V$_2$ScSr$_2$TlO$_{10}$ (P-1)
functional: r²SCAN
V/N: 14 Å³ per atom

Ga$_8$La$_{16}$AsN$_{23}$ (P2)
functional: G0W0@r2SCAN
computed QP gap at the G0W0 level: 2.07 eV

Ga3Zr8Si5Te8 (P-4m2), (001) surface
functional: GGA-PBEsol
surface energy per unit area: 0.3 J/m2

Cu$_2$Ni$_3$O$_8$Te$_2$ (R-3m)
functional: r2SCAN+U
bulk modulus K: 92 GPa

Ta$_{41}$Sb$_8$Se$_8$ (P4/mmm)
functional: r²SCAN
remark: the magnetic order is undecided
total magnetic moment per atom: 0.0 μB per atom

ThTe4 (I422)
functional: HSE
computed energy band gap: 0.3 eV

Cu3Ge2Nb2O12 (Pn-3), (100) surface
functional: r2SCAN+U
surface energy per unit area: 1.4 J/m2

Zr$_2$In$_2$CdS$_8$(110) surface (Imm2)
functional: r2SCAN+rVV10
ionization energy: 6.6 eV

Au$_3$K$_2$Te$_3$ (P6$_3$/mcm)
functional: r²SCAN
V/N: 35 Å³ per atom

HfCu$_2$I$_6$ (Pc)
functional: r²SCAN
high-frequency dielectric constant ε$_∞$ (r2SCAN): 5.11

W$_6$Ti$_4$O$_{25}$ (Cmcm)
functional: r²SCAN
max. atomic moment: 0.37 Bohr magnetons
saturation magnetization: 0.00 T
energy gain of the FM state over the most stable alternative spin configuration: -8 meV per magnetic atom

Cu$_2$B$_2$O$_5$ (P-1)
functional: HSE
total magnetic moment per atom: 0.0 μB per atom

Bi$_{12}$NaO$_{20}$ (I23)
functional: r²SCAN
V/N: 16 Å³ per atom

Hf$_{12}$Zn$_8$N$_9$(0001) surface (P-3)
functional: r²SCAN
WF: 4.1 eV

Au$_2$Ta$_4$C$_3$ (P-3m1)
functional: r²SCAN
modulus of rigidity (G): 124 GPa
E: 318 GPa

PtSc$_2$ThSrGeN (P4/nmm)
functional: r²SCAN
V/N: 22 Å³ per atom